## Mg₃IrGa₃ [C2/m]
r²SCAN results
5d orbital population per Ir atom (occupied states): 8.4
E_F-referenced center of mass of the occupied Ir 5d partial DOS: -2.66 eV
4s orbital population per Ga atom (occupied states): 1.4
E_F-referenced center of mass of the occupied Ga 4s partial DOS: -6.47 eV
4p orbital population per Ga atom (occupied states): 2.7
E_F-referenced center of mass of the occupied Ga 4p partial DOS: -3.02 eV

## SmCu₂Ge₂ [I4/mmm]
r²SCAN results
ε_2^inter(0.5 eV): 15
ε_2^inter(0.75 eV): 16
ε_2^inter(1 eV): 26
ε_2^inter(1.25 eV): 28
ε_2^inter(1.5 eV): 23
ε_2^inter(2 eV): 16

## Y₂TiIr₄Ga₃ [P4̄m2]
r²SCAN results
Bader partial charge averaged over Y sites: 1.84 e
Bader partial charge averaged over Ti sites: 1.44 e
Bader partial charge averaged over Ir sites: -1.51 e
Bader partial charge averaged over Ga sites: 0.31 e

## CsTlCdBr₄ [P2₁/m]
r²SCAN shifted to the HSE06 gap with spin–orbit coupling results
direct absorption edge (α = 1 μm⁻¹): 4.24 eV
calculated absorption onset energy minus bandgap: 0.19 eV
direct absorption edge (α = 10 μm⁻¹): 4.45 eV
direct absorption coefficient at 589 nm: 0.00 per μm
ideal solar cell efficiency for a 0.5 μm thick absorber with direct absorption only: 0.0 %

## Hf4Ti2In3 [C2/m]
r²SCAN results
V_zz at the Ti nucleus: 2.18 ×10²¹ V/m²
Ti quadrupolar asymmetry parameter η_Q: 0.81
Ti NQCC (absolute value): 13.0 MHz
highest Ti NQR frequency: 2.60 MHz

## Mg₄FeO₅ [P1̄]
r²SCAN+U shifted to the HSE06 gap results
n(0): 1.80
electronic contribution to the dielectric constant: 3.23
RI at 589 nm: 1.82
long-wavelength birefringence: 0.026
birefringence Δn at 589 nm: 0.032
Abbe number: 40

## Sr₄GeAs₄ [P4̄3n]
r²SCAN+rVV10 results
bandgap pressure coefficient α_P: -20.7 meV/GPa
calculated slope of E_g versus the natural logarithm of volume: 0.99 eV
calculated direct-gap volume deformation potential a_V: 0.99 eV
bulk modulus: 47.6 GPa

## Fr₂NaTlCl₆ [Fm3̄m]
r²SCAN+rVV10 results
m_e*: 0.48 m_0

## CuMgGeO₄ [Imma]
r²SCAN results
net magnetization: 0.1 μ_B/atom

## Y₃NiAl₃Si₂ [P6̄2m]
r²SCAN results
unscreened Drude plasma frequency ħω_p: 3.21 eV
minimum unscreened plasma energy over polarizations: 2.72 eV
lowest volume plasmon energy E_p: 15.25 eV
fraction of incident sunlight absorbed by an opaque specimen: 49 %
daylight transmittance of a 10 nm film: 21 %
width of the energy range where the principal components of Re ε differ in sign: 0.06 eV

## BaTeSe [Cc]
HSE results
calculated band-gap energy: 1.3 eV

## YMgPd₄ [F4̄3m]
r²SCAN results
4d orbital population per Y atom (occupied states): 2.1
E_F-referenced center of mass of the occupied Y 4d partial DOS: -2.43 eV
4d orbital population per Pd atom (occupied states): 9.4
E_F-referenced center of mass of the occupied Pd 4d partial DOS: -2.95 eV